Simulation summary

RbKZn2P2 [No. 164], (11-20) slab, slab thickness = 10.1 Å; DFT-LDA; E_vac − E_CBM: 2.50 eV
KZnP [No. 194], (11-20) slab, slab thickness = 8.1 Å; HISS; E_vac − E_CBM: 2.05 eV
WMoS2Se2 [No. 10], ultrathin sheet, 1L; rVV10 (remark: doubtful); E_vac − E_CBM: 4.50 eV
Ca2CdAsBi [No. 36], (010) slab, slab thickness = 8.1 Å; r2SCAN+D3(BJ)-ATM; E_vac − E_CBM: 2.18 eV